Calculations on a 2D sheet of SnGeSeTe with rSCAN (remark: doubtful) yield a CBM depth below vacuum of 3.17 eV.
Calculations on a sheet of BiSbTe3 with MS2 yield a CBM depth below vacuum of 4.49 eV.
With DFT (PBE), we obtain for a 2D sheet of CrCl₃ a CBM depth below vacuum of 4.97 eV.
With revPBE, we obtain for a 2D sheet of InGaTe₂ (remark: doubtful) a CBM depth below vacuum of 3.97 eV.